Calculated properties

1. RbNaHgF6 (P312), (11-20) surface, 8.8 Å film: r2SCAN+SOC EA 7.69 eV
2. CsRbSb2S4 (C2), (100) surface, 7.9 Å film: hybrid DFT (HSE06) mean nearest-neighbor separation 2.645 Å, film thickness t from the outermost nuclear positions 5.499 Å, shortest interatomic distance 2.386 Å
3. tetragonal ZrTe (No. 129), ultrathin sheet, number of layers: 2: HSE06+D3(BJ) computed energy gap 0.00 eV
4. Y2CSe (P63/mmc): hybrid DFT (HSE06) computed maximum gap around the Fermi energy 0.504 eV, computed ε(lowest unoccupied) − ε(highest occupied) 0.504 eV
5. orthorhombic In5Hf6Sb (No. 65), (010) surface plane, 19.8 Å slab: r2SCAN+SOC (remark: doubtful: it includes the strain energy of another functional's geometry) surface energy σ 1.32 J/m2
6. orthorhombic ZnLa2Ca (No. 71), (001) surface plane, 12.3 Å slab: DFT (LDA) computed energy gap 0.00 eV
7. rhombohedral SiSbTe3 (No. 148): LMBJ CBM effective mass 0.14 m0
8. Ir4Ni5 (I4/mmm), neutral Ni vacancy (next to 8 Ir and 4 Ni), 27-atom cell: DFT (r2SCAN) near-Fermi-level density of states (DOS, window half-width ≈ 0.4 eV) 1.351 states/eV per atom